Calculated properties

AlInP2 (space group R3m), (11-20)-plane biaxial strain: +3%, cell clamped out of plane by PET-OMat-S+D3(BJ) (machine-learned potential) → E_strain 21.89 meV/atom, mean in-plane stress σ_∥ (positive = tensile) 4.814 GPa
LaTi2PdRh (space group I4mm) by HSE06 hybrid DFT (remark: without LO-TO splitting) → highest Γ-point phonon frequency 267 1/cm
CuLaO (space group P4/nmm) by HISS → lowest zone-centre optic mode frequency (negative when imaginary) -26.25 1/cm
Ga2AlCr6C3 (space group C2/m) by DFT (PBEsol) → near-Fermi-level density of states (DOS, window half-width ≈ 0.4 eV) 0.903 states/eV per atom, spin polarization near the Fermi level -3.39 %, VRH shear modulus G 80.86 GPa, isotropic Young's modulus in the Voigt–Reuss–Hill (VRH) scheme 212.1 GPa, highest Γ-point phonon frequency of the simulation cell 741.3 1/cm, maximum site-projected spin moment 0.589 μB
TaAgCl6 (space group R-3), -0.75% equibiaxial strain in (0001) by HSE06 hybrid DFT → lowest zone-centre optic mode frequency (negative when imaginary) 33.15 1/cm
Bi3AgS6 (space group P-1), -0.8% [010] uniaxial strain by MN12-SX → calculated bandgap 0.00 eV
TiSiC2 (space group R3m) by SOGGA → V/N 11.5 Å³/atom
Ge2Sn4SiC (space group Amm2), -1.6% [100] uniaxial strain by r2SCAN meta-GGA → longest Ge–neighbour distance in the first coordination sphere 2.074 Å, average Poisson strain 0.451 %